Calculated properties

Formula, Symmetry, Method, D(E) averaged from about 0.4 eV below to about 0.4 eV above EF [states/eV per atom]
NbIr₃, R-3m, MS1, 0.412
HfCu, Cmme, PBEsol, 0.522